{"compound": "La₂Cu₂SnGe", "space_group": "#187", "method": "DFT (r2SCAN)", "unscreened plasma energy of free electrons [eV]": 2.02, "least unscreened plasma energy over polarisations [eV]": 0.82, "lowest plasmon [eV]": 13.05, "sunlight absorbed by an opaque piece [%]": 51, "daylight through a 10 nm film [%]": 34, "width of hyperbolic range [eV]": 0.00}